Simulation summary

rev-vdW-DF2 predicts that Ta(CH2) adsorbed on the N termination of epsilon-TaN(10-11) has a shortest bond from adsorbate Ta to surface N of 2.00 Å, a shortest bond from adsorbate Ta to surface Ta of 2.87 Å, a shortest bond from adsorbate C to surface Ta of 2.35 Å, a Ta-C bond length within the adsorbate of 1.99 Å, a longest C-H bond length within the adsorbate of 1.15 Å and a Ta-H bond length within the adsorbate of 2.23 Å.